Calculated properties

Mn₆AlIn (Pm3̄) | SevenNet-l3i5 (machine-learned potential) | Hill-averaged shear modulus G_H 56.03 GPa | Young's modulus (Voigt–Reuss–Hill average) 146.7 GPa | single-crystal elastic constant C11 251.0 GPa | single-crystal elastic constant C12 66.50 GPa | single-crystal elastic constant C44 39.66 GPa | isotropic Poisson ratio (VRH) 0.309
GaAl2As3 (P3m1) | GFN1-xTB (tight binding) | Hill-averaged shear modulus G_H 28.48 GPa | Young's modulus (Voigt–Reuss–Hill average) 74.31 GPa
HfTaNbZrO8 (Cmm2) | PET-OMat-S (machine-learned potential) | Hill-averaged shear modulus G_H 77.57 GPa | Young's modulus (Voigt–Reuss–Hill average) 206.5 GPa | isotropic Poisson ratio (VRH) 0.331 | speed of sound (longitudinal, polycrystalline) 6.455 km s⁻¹ | transverse sound velocity v_t of the polycrystalline aggregate 3.246 km s⁻¹ | elastic-constant Debye temperature T_D 465.5 K
ZnO (F-43m) | PBE+D3(BJ) | Hill-averaged shear modulus G_H 38.43 GPa | Young's modulus (Voigt–Reuss–Hill average) 105.4 GPa | single-crystal elastic constant C11 160.7 GPa | single-crystal elastic constant C12 123.6 GPa | single-crystal elastic constant C44 62.31 GPa; vs measured: ZnO (P63mc): shear modulus 45.6 GPa (polycrystal, 298 K), Young's modulus 120 GPa (303 K)